Within DFT (r2SCAN), Zr3TiN4 (R-3m) is found to have a line resistivity at 8 nm linewidth and 300 K (square cross-section, r2SCAN with any spin-orbit coupling correction) of 31.9 μΩ-cm, a Drude relaxation time at 300 K (r2SCAN, with any spin-orbit correction) of 4.6 fs, a phonon-limited electrical resistivity at 77 K from the Ziman formula of 2.09 μΩ-cm, an unscreened plasma frequency (r2SCAN, spin-orbit corrected where applicable) of 7.03 eV, a phonon-limited TCR at 300 K (r2SCAN, including any SOC correction) of 0.419 % per K and a maximum-to-minimum directional resistivity ratio from r2SCAN with any spin-orbit coupling correction of 1.06.

Within DFT (r2SCAN), Mo7Nb9 (Pm-3m) is found to have a line resistivity at 8 nm linewidth and 300 K (square cross-section, r2SCAN with any spin-orbit coupling correction) of 15.2 μΩ-cm, a Drude relaxation time at 300 K (r2SCAN, with any spin-orbit correction) of 13.7 fs, a phonon-limited resistivity at 77 K from the Ziman formula (r2SCAN, including any spin-orbit correction) of 0.71 μΩ-cm, an unscreened plasma frequency (r2SCAN, spin-orbit corrected where applicable) of 7.93 eV, a phonon-limited TCR at 300 K (r2SCAN, including any SOC correction) of 0.374 % per K and a ρ_max/ρ_min over crystal directions of 1.00.

FeSi-type SiTc was studied in DFT (r2SCAN), where its line resistivity at 8 nm linewidth and 300 K (square cross-section, r2SCAN with any spin-orbit coupling correction) equals 86.3 μΩ-cm, its Drude transport lifetime τ_tr at T = 300 K equals 7.14 fs, its phonon-limited resistivity at 77 K from the Ziman formula (r2SCAN, including any spin-orbit correction) equals 8.50 μΩ-cm, its ħω_p (r²SCAN) equals 3.19 eV, its phonon-limited TCR at 300 K (r2SCAN, including any SOC correction) equals 0.380 % per K and its maximum-to-minimum directional resistivity ratio from r2SCAN with any spin-orbit coupling correction equals 1.00.

Nb3Rh7 (Cmmm) (spin-orbit: if heavy) was studied in DFT (r2SCAN), where its line resistivity at 8 nm linewidth and 300 K (square cross-section, r2SCAN with any spin-orbit coupling correction) equals 23.3 μΩ-cm.